{"formula": "amorphous In-Ga-O with In:Ga = 3:1", "case": "Ga atom (bonded to 5 O; 2.51 Å from the defect) at interstitial H (charge -1; as a hydroxyl; nearest metals Ga at 2.4 Å, Ga at 2.5 Å, In at 2.7 Å, Ga at 2.8 Å and In at 3.0 Å)", "xc": "HSE06 on r2SCAN geometries", "remark": "such values missed their lab check; a learned potential made the glass; it may ionize in a larger cell; metals trap two of the electrons, and in HSE06 such forms are almost never as stable as charge +1; includes a lasting rearrangement of the glass", "⁷¹Ga quadrupolar coupling constant C_Q [MHz]": 20.7}